Computed values

m-HfO2, V(Hf)–V(O) center, charge state -3, total spin 1/2, O site with CN = 3 (avg. O–Hf 2.08 Å), point group ≈ C1 | PBEsol on HSE06 geometries | total spin population on the Hf atoms: 0.68 electrons | total spin population on the O atoms: 0.32 electrons
Si [No. 227], relaxed [111] tensile loading at a fixed hydrostatic pressure of 4 GPa, with the pressurized crystal as the stress and strain reference | RPBE | true stress σ at a tensile strain of 15%: 21.3 GPa | true stress σ at a tensile strain of 17.5%: 22.5 GPa | true stress σ at a tensile strain of 20%: 22.8 GPa | true stress σ at a tensile strain of 22.5%: 22.5 GPa | true stress σ at a tensile strain of 25%: 21.8 GPa
gaseous ZnEt⁺, singlet, cation of: ethylzinc | ωB97X-D3(BJ) | distance from the zinc centre to a ligand carbon atom: 2.019 Å
hydroxylated anatase TiO2(001) surface (4.7 terminal OH/nm²), C atom (in C9H21O6Ti; bonded to 2 O and 2 C) of the adsorbed product of the step O-Ti(OiPr)3* + O3 → O-Ti(OiPr)2(OCMe2-OOOH)* (earlier: Ti(OiPr)4 binds at O-H and loses OiPr as iPrOH), 0.78 nm⁻² coverage | HSE06 ΔSCF on r2SCAN+rVV10 geometries (remark: not checked against measurements; the real surface's full reconstruction is left out; the product may have lower forms) | core-level C 1s binding-energy shift (relative to C bonded to H, O and 2 C in gaseous Ti(OiPr)4): 1.33 eV
wurtzite Al0.67Sc0.33N doped with 4.17% La on the cation sites, zero stress, one Al30Sc16La2N48 special quasirandom structure (SQS) | r2SCAN+rVV10 | CN_eff(N): 3.7 | average bond length lav of N: 1.957 Å
Pca2_1 Hf0.5Zr0.5O2(111) ferroelectric capacitor with V-terminated VN(111) electrodes under short-circuit boundary conditions, 6 cation monolayers, chemically ordered, rocksalt VN epitaxially strained to the ferroelectric, atomically sharp interfaces, monodomain, P referenced to the Fm-3m fluorite phase | PBEsol with a finer k-mesh on r2SCAN+rVV10 geometries (remark: the same calculation in HSE06 missed its lab check; the electrode is strained by up to 6.9%; an electrode reconstructed) | n-type Schottky barrier with polarisation pointing away from the interface: 0.91 eV | n-type Schottky barrier with polarisation pointing towards the interface: 0.82 eV | EF − EV at the interface that the polarisation points away from: 3.13 eV | φBp at the interface where P points from the film into the electrode: 3.23 eV
α-quartz SiO2, Au(Si) center, total magnetic moment 1 μB for q = 0 and 0 μB for q = -1 | HSE06 (remark: such values missed their lab check) | structural relaxation energy of the q = 0 state from the atomic positions of the q = -1 state: 0.94 eV | S (q = 0, from the q = -1 geometry): 25 | effective phonon energy at charge 0, 0/-1 configuration coordinate: 28 meV | structural relaxation energy of the q = -1 state from the atomic positions of the q = 0 state: 1.01 eV | S (q = -1, from the q = 0 geometry): 25 | effective phonon energy at charge -1, 0/-1 configuration coordinate: 30 meV
gaseous SiO(OH)⁻, singlet, anion of: hydroxooxosilicon | ωB97X-D3(BJ) | harmonic vibrational frequency of mode 1 of 6 (ascending order): 325 1/cm | harmonic vibrational frequency of mode 2 of 6 (ascending order): 515 1/cm | harmonic vibrational frequency of mode 3 of 6 (ascending order): 703 1/cm | harmonic vibrational frequency of mode 4 of 6 (ascending order): 868 1/cm | harmonic vibrational frequency of mode 5 of 6 (ascending order): 1103 1/cm | harmonic vibrational frequency of mode 6 of 6 (ascending order): 3795 1/cm
isolated system of one neutral antimony atom and one neutral cesium atom, zero of energy at infinitely separated atoms, lowest electronic state obtained | scalar-relativistic MP2 (remark: not checked against measurements) | two-body interaction energy at 0.45 Å separation: 5059.4 eV | two-body interaction energy at 0.5 Å separation: 3735.7 eV | two-body interaction energy at 0.6 Å separation: 2085.1 eV | two-body interaction energy at 0.7 Å separation: 1247.6 eV | two-body interaction energy at 0.8 Å separation: 799.5 eV | two-body interaction energy at 0.9 Å separation: 513.0 eV
gas-phase dissociative electron attachment e⁻ + SiH2F(NsBu2) → SiH2F + NsBu2⁻ | ωB97M-V//ωB97X-D3(BJ) (remark: not checked against measurements) | reaction threshold energy from thermochemistry at 0 K: 3.40 eV
elementary step O2* → 2O* on Rh(211) with an O precoverage of 16.9 × 10¹⁴ atoms/cm², slab area 1.07 × 10⁻¹⁴ cm² per cell | rev-vdW-DF2 (remark: this method missed its lab check on clean surfaces' barriers; the layer has a lower arrangement that the search missed; the surface itself rearranges; may include a further rebuilding of the surface; the layer is metastable; any barrier to entering the layer is left out) | saddle-point energy with respect to the gaseous reactant: -1.17 eV
a-In–Ga–Zn–O with cation ratio In:Ga:Zn = 4:1:1, In atom (with a share of the trapped electrons; neighbours O at 2.14, 2.24, 2.27 and 2.31 Å; nearest metal Zn at 2.80 Å; 2.67 Å from the defect) at interstitial H (charge -1; as a hydroxyl; nearest metals In at 2.3 Å, Zn at 2.4 Å, In at 2.5 Å, Zn at 2.5 Å and In at 2.7 Å) | r2SCAN ΔSCF (remark: not checked against measurements; a learned potential made the glass; it may ionize in a larger cell; metals trap two of the electrons, and in HSE06 such forms are almost never as stable as charge +1; without the cell's charged background, about 0.2 eV higher per unit of positive charge) | ΔBE(In 3d) relative to the In mean in the defect-free film: -0.64 eV